{"compound": "GaGeW4", "space_group": "P4/mmm", "method": "r2SCAN", "product of resistivity and electron mean free path along the c direction [10⁻¹⁶ Ω m²]": 7.787}
{"compound": "As2KPt2", "space_group": "I4/mmm", "system": "using the KCo2As2 cell parameters", "method": "r2SCAN", "product of resistivity and electron mean free path along the c direction [10⁻¹⁶ Ω m²]": 18.04}
{"compound": "In3P2As", "space_group": "P-3m1", "system": "+1% uniaxial strain along [0001]", "method": "r2SCAN", "product of resistivity and electron mean free path along the c direction [10⁻¹⁶ Ω m²]": 12.89, "ΔE vs. the undeformed cell [meV atom⁻¹]": 0.676, "uniaxial stress (+ tensile, − compressive) [GPa]": 0.891}
{"compound": "AgSn2", "space_group": "R-3m", "method": "PBEsol", "product of resistivity and electron mean free path along the c direction [10⁻¹⁶ Ω m²]": 9.252}
{"compound": "Ag2In2SbSn", "space_group": "P-4m2", "method": "r2SCAN", "product of resistivity and electron mean free path along the c direction [10⁻¹⁶ Ω m²]": 13.46}
{"compound": "CGaMo2", "space_group": "R3m", "method": "PBEsol", "remark": "doubtful", "product of resistivity and electron mean free path along the c direction [10⁻¹⁶ Ω m²]": 20.21}
{"compound": "Ta3W2", "space_group": "I4/mmm", "system": "on the lattice of Ta3Nb2", "method": "r2SCAN", "product of resistivity and electron mean free path along the c direction [10⁻¹⁶ Ω m²]": 10.63}
{"compound": "Au2InSn3", "space_group": "P-4m2", "method": "PBEsol", "product of resistivity and electron mean free path along the c direction [10⁻¹⁶ Ω m²]": 12.66}